With r2SCAN+rVV10, we obtain for the ZnEt2/Ta(110) adsorption system with no coadsorbates (molecular adsorbate, areal density 0.81 nm⁻²) (remark: at best metastable, as a reacted form is lower in r2SCAN+rVV10) a d_min(Zn_ads-Ta_surf) of 2.73 Å, a d_min(C_ads-Ta_surf) of 2.25 Å, a d_min(H_ads-Ta_surf) of 2.11 Å, a maximum change in Zn–C bond length upon adsorption of 0.333 Å, a maximum change in C–H bond length upon adsorption of 0.061 Å and a maximum adsorption-induced C–C bond length change of -0.012 Å.